Simulation summary

Task: estimate the PBEsol result for BaSrTiHfO₆ (space group No. 82) (biaxially strained by +2% in the (110) plane).
Answer: energy relative to the unstrained cell 10.84 meV/atom and mean in-plane stress, positive in tension 6.441 GPa

Q: What does EAM (force field) give for Fe9CoPd2 (space group P4/mmm) (-0.75% biaxial strain in the (001) plane)?
A: The energy relative to the unstrained cell is 0.715 meV/atom and the mean in-plane stress, positive in tension is -1.258 GPa.

Q: What does PBE give for yttrium monoaluminate (space group No. 167) (uniaxial strain ∥ [0001]: +1.5%)?
A: The energy relative to the unstrained cell is 2.336 meV/atom and the uniaxial stress, positive in tension is 4.779 GPa.

Task: estimate the PET-MAD-S 1.6 (machine-learned potential) result for InGaN2 (space group Cm) (-3% uniaxial strain along [001]).
Answer: energy relative to the unstrained cell 7.637 meV/atom and uniaxial stress, positive in tension -6.088 GPa

Task: estimate the LDA result for Ge₂Si (space group No. 119) (biaxially strained by +2% in the (110) plane).
Answer: energy relative to the unstrained cell 7.551 meV/atom and mean in-plane stress, positive in tension 2.734 GPa

Q: What does PBE give for ordered In₀.₅Ga₀.₅Sb (space group No. 156) (+2% strain along [11̄00], no Poisson relaxation)?
A: The energy relative to the unstrained cell is 2.781 meV/atom and the uniaxial stress, positive in tension is 1.376 GPa.

Task: estimate the PET-MAD-S 1.6 (machine-learned potential) result for ScIn3N4 (space group Pm-3m) (-1.2% uniaxial strain along [111]).
Answer: energy relative to the unstrained cell 1.831 meV/atom and uniaxial stress, positive in tension -3.933 GPa

Q: What does CHGNet 0.3.0 (machine-learned potential) give for dipotassium triselenide (space group No. 36) (ε_biax = -3% in the (010) plane, all other strains zero) (remark: doubtful: it relaxed to a cell whose proportions differ from the given one's by over 8%)?
A: The energy relative to the unstrained cell is 1.624 meV/atom and the mean in-plane stress, positive in tension is -0.269 GPa.

Q: What does MEAM (force field) give for ζ-Nb₄C₃ (uniaxial strain ∥ [112̄0]: -1%) (remark: doubtful: the cells may differ in a second way, such as a distortion that only some of them made, so their differences needn't come from the stated change)?
A: The energy relative to the unstrained cell is 0.827 meV/atom and the uniaxial stress, positive in tension is -3.125 GPa.

Q: What does PBE give for In2Ga3As5 (space group R3m) (-2% biaxial strain in the (0001) plane)?
A: The energy relative to the unstrained cell is 8.354 meV/atom and the mean in-plane stress, positive in tension is -2.567 GPa.

Task: estimate the MACE-MPA-0 (machine-learned potential) result for RuCoSi₂ (space group No. 4) (biaxially strained by -1% in the (001) plane).
Answer: energy relative to the unstrained cell 2.721 meV/atom and mean in-plane stress, positive in tension -3.669 GPa

Task: estimate the r2SCAN result for In2AlAs3 (space group I-4m2) (-2% uniaxial strain along [110]).
Answer: energy relative to the unstrained cell 1.960 meV/atom and uniaxial stress, positive in tension -1.148 GPa

Q: What does GFN1-xTB (tight binding) give for GeSi3 (space group P2/m) (-0.5% uniaxial strain along [100])?
A: The energy relative to the unstrained cell is 0.261 meV/atom and the uniaxial stress, positive in tension is -0.734 GPa.

Q: What does PBE give for Ba₂ZrTiO₆ (space group No. 225) (uniaxial strain ∥ [111]: -1%)?
A: The energy relative to the unstrained cell is 1.067 meV/atom and the uniaxial stress, positive in tension is -2.478 GPa.

Q: What does rigid-ion Morse (force field) give for octalithium stannate (space group No. 148) (biaxially strained by -2% in the (101̄0) plane)?
A: The energy relative to the unstrained cell is 4.158 meV/atom and the mean in-plane stress, positive in tension is -3.727 GPa.

Task: estimate the PBEsol result for rhombohedral sodium metaniobate (space group No. 161) (biaxially strained by +1.6% in the (0001) plane).
Answer: energy relative to the unstrained cell 4.017 meV/atom and mean in-plane stress, positive in tension 3.568 GPa

Task: estimate the GFN1-xTB (tight binding) result for wurtzite indium monophosphide (biaxially strained by -3% in the (112̄0) plane).
Answer: energy relative to the unstrained cell 17.15 meV/atom and mean in-plane stress, positive in tension -3.397 GPa

Q: What does PET-OMat-S (machine-learned potential) give for SmLaSb2Te2 (space group P4mm) (+1.5% biaxial strain in the (100) plane)?
A: The energy relative to the unstrained cell is 3.787 meV/atom and the mean in-plane stress, positive in tension is 1.317 GPa.

Q: What does PET-OMAD-S+D3(BJ) (machine-learned potential) give for zinc monosulfide (space group No. 156) (biaxially strained by -2% in the (0001) plane)?
A: The energy relative to the unstrained cell is 7.735 meV/atom and the mean in-plane stress, positive in tension is -3.379 GPa.

Task: estimate the GFN1-xTB (tight binding) result for ordered In₀.₅Ga₀.₅P (space group No. 156) (shear strain of +1.8% between the [11̄00] and [112̄0] directions).
Answer: energy relative to the unstrained cell 0.775 meV/atom and shear stress 0.596 GPa

Task: estimate the PBEsol result for orthorhombic MgGeN2 (space group Pna21) (+1.5% uniaxial strain along [001], other dimensions held).
Answer: energy relative to the unstrained cell 2.124 meV/atom and uniaxial stress, positive in tension 4.067 GPa

Q: What does MACE-MPA-0 (machine-learned potential) give for Ta5Al2C3 (space group R-3m) (-1% biaxial strain in the (0001) plane)?
A: The energy relative to the unstrained cell is 4.020 meV/atom and the mean in-plane stress, positive in tension is -4.802 GPa.

Task: estimate the PBE result for ordered Hf₀.₂₅Zr₀.₇₅O₂ (space group No. 25) (ε_biax = +1.6% in the (100) plane, all other strains zero).
Answer: energy relative to the unstrained cell 5.988 meV/atom and mean in-plane stress, positive in tension 4.945 GPa

Q: What does PET-OMat-S (machine-learned potential) give for W2PtNi (space group Pmmm) (+1.5% biaxial strain in the (001) plane, other dimensions held)?
A: The energy relative to the unstrained cell is 12.42 meV/atom and the mean in-plane stress, positive in tension is 8.769 GPa.